Calculations on ordered In<sub>0.5</sub>Al<sub>0.5</sub>As<sub>0.5</sub>Sb<sub>0.5</sub> in Pm (same cell size and shape as InGaAsSb) with r2SCAN yield an average nearest-neighbor distance of 2.585 Å and an Al-site bond length averaged over the 4 nearest neighbours of 2.607 Å. With PBE, we obtain for brookite (TiO<sub>2</sub>) ((100) plane strained biaxially by +3%, remaining dimensions unchanged) an average nearest-neighbor distance of 1.879 Å, a minimum distance from Ti to its nearest neighbors of 1.865 Å and a d<sub>max</sub> from Ti to its first coordination shell of 2.204 Å. With PBEsol, we obtain for TiVHfN<sub>3</sub> in P3m1 (same cell size and shape as HfZrTiN<sub>3</sub>) an average nearest-neighbor distance of 2.195 Å and a V-site bond length averaged over the 6 nearest neighbours of 2.184 Å. With PBEsol, we obtain for wurtzite GaAs in P6<sub>3</sub>mc ((0001) plane strained biaxially by +1.5%, remaining dimensions unchanged) an average nearest-neighbor distance of 2.486 Å, a minimum distance from Ga to its nearest neighbors of 2.486 Å and a d<sub>max</sub> from Ga to its first coordination shell of 2.489 Å.